[DFT (r2SCAN)] WNi (#11): Drude plasma energy ħΩ_p = 5.42 eV, RMS Fermi velocity = 4.13 ×10⁵ m/s, figure of merit ρ0λ = 7.95 ×10⁻¹⁶ Ω m², ħω_p,min = 3.68 eV, Drude plasma energy (maximum over directions) = 6.97 eV, resistivity–mean free path product along the best axis = 5.74 ×10⁻¹⁶ Ω m²
[DFT (r2SCAN)] NiRh2Pt (P4/mmm): ⟨V_Bader⟩(Ni) = 10.1 Å³, ⟨V_Bader⟩(Rh) = 13.9 Å³, ⟨V_Bader⟩(Pt) = 16.2 Å³
[DFT (r2SCAN)] Ni2Au2In (#127): E_f = 0.00 eV/atom
[r2SCAN+U+rVV10] C4H8CrO5 (#15): number of electrons in occupied 3d states per Cr atom = 4.4, centre of gravity of the occupied Cr 3d states with respect to the top of the valence band = -1.29 eV, number of electrons in occupied 1s states per H atom = 0.6, centre of gravity of the occupied H 1s states with respect to the top of the valence band = -6.51 eV, number of electrons in occupied 2p states per C atom = 2.5, centre of gravity of the occupied C 2p states with respect to the top of the valence band = -6.42 eV
[DFT (r2SCAN)] Mo3Se2S4 (P-6m2): Eg (r2SCAN, no SOC) = 0.86 eV
[DFT (r2SCAN)] CoNi3Pd (P21/m): net spin moment = 0.89 μ_B/atom
[DFT (r2SCAN)] NiRuAs4 (P2/m): maximum ρλ over the transport axes = 28.9 ×10⁻¹⁶ Ω m², spin polarization P of the electric current = 19 %
[hybrid DFT (HSE06)] BaLa2VO5 (#71): computed minimum vertical gap between the valence and conduction bands = 1.07 eV